Task: estimate the DD-RSH-CAM result for ScAlF6 (R-3, rhombohedral).
Answer: offset of the lowest direct gap above the band gap calculated with DD-RSH-CAM 0.00 eV